Calculated properties

## beta-Li3TaO4 (C2/c), Ni substituting for Li (site 1 of 3), 1 in 12
vdW-DF results
net spin magnetisation per cell: 1 Bohr magnetons
highest spin moment of any atom: 0.902 Bohr magnetons

## KCO$_2$H (Cmcm)
r²SCAN+D3(BJ) results
average volume per atom: 13.3 Å³/atom

## ZnAl (P4/nmm), neutral Al vacancy, 32-atom cell
HLE17 results
remark: doubtful
DOS near E$_F$ (about ±0.4 eV): 0.370 states/eV per atom

## Co2ZrSi2 (I4/mmm), Ir substituting for Co, 10% Ir
HSE06 results
DOS near E$_F$ (about ±0.4 eV): 0.296 states/eV per atom